We ran GAM on CsAlTe2 (space group C2/c) and found that its orientationally averaged effective hole mass (harmonic average) is 0.962 m0.

When ZnGeN2 (space group I-42d) is calculated with DFT (PBEsol), the orientationally averaged effective hole mass (harmonic average) is 0.406 m0, the shear modulus (VRH average) is 97.70 GPa, the VRH-averaged elastic modulus E is 248.8 GPa, the elastic modulus C11 is 260.5 GPa and the elastic modulus C12 is 138.7 GPa.

When Ag2N2C2SO (space group No. 6) is calculated with TASK, the orientationally averaged effective hole mass (harmonic average) is 0.807 m0.

We ran r2SCAN meta-GGA on PtClBr3 (space group Cc) and found that its orientationally averaged effective hole mass (harmonic average) is 1.755 m0.